Computed values

With PBE, we obtain for a (110)-oriented surface of OsZr (Pm-3m) a vacuum work function of 4.27 eV.
Calculations on TaMoN (P4/nmm) with PBE yield a magnetic moment of 0.00 μ_B/atom.
Calculations on the (10-14) surface of NbVIn2C (R3m) with PET-MAD yield a transition-state energy for H2 dissociation (MLIP energies and geometries) of -0.11 eV, a MLIP molecular adsorption energy of H2 (MLIP-relaxed structures) of -0.37 eV and a machine-learned force field (MLFF) energy of side-by-side H2 dissociation products at MLFF-optimized geometries of -0.92 eV.
Calculations on AuCu3-type UGe3 (Pm-3m) with r2SCAN yield a magnetic moment of 0.00 μ_B/atom.
With HSE (33% exact exchange) defect energies in mass action, we obtain for ZnTe with Li impurities at 10^16 cm⁻³, grown at 720 °C under conditions corresponding to 1 on a scale from anion-poor (0) to anion-rich (1) a log10 of the hole concentration in cm⁻³ of 17.23 and a compensating charge density (log10 of the value in cm⁻³) of 12.35.
With r2SCAN, we obtain for TlCu3Se2 (C2/m) a calculated Eg^dir of 0.41 eV.
With r2SCAN+rVV10, we obtain for a (0001)-oriented surface of AlSrBaGe (P3m1) a surface energy σ of 0.34 J/m^2.
Calculations on InBeF3 (Pbca) with r2SCAN+rVV10 yield a volumetric mass density of 4.09 g cm⁻³ and a cohesive energy (E_coh) of 4.67 eV per atom.
With r2SCAN, we obtain for Ru2DySiC (Cmcm) a cell volume per atom of 14.9 Å³/atom.
Calculations on InSb2O4Cl (P4/mmm) with HSE06 yield a calculated Eg^dir of 2.67 eV.
With r2SCAN, we obtain for LaMg3P3 (P63/mmc) a cell volume per atom of 23.6 Å³/atom.
With r2SCAN, we obtain for SnInPt2NdLaGe2 (Immm) a ΔHf of -0.96 eV per atom.
With PBEsol, we obtain for GaSb under +1.6% strain an excess energy over the binary phases of 0.0 meV per atom.
Calculations on TiCeSb (P4/nmm) with r2SCAN+rVV10 yield a cell volume per atom of 25.1 Å³/atom.
With VASP (PBEsol), we obtain for nitrogen-doped ZnSe with a dopant concentration of 10^19.4 cm⁻³, grown at 300 °C with anion share 0.31 and a hydrogen partial pressure of 10^0 bar a log10 of the hole concentration in cm⁻³ of 15.30 and a dopant supersaturation of 0.334 eV.
Calculations on RbKAl2Si2 (Pmma) with r2SCAN yield a calculated bandgap energy of 0.00 eV.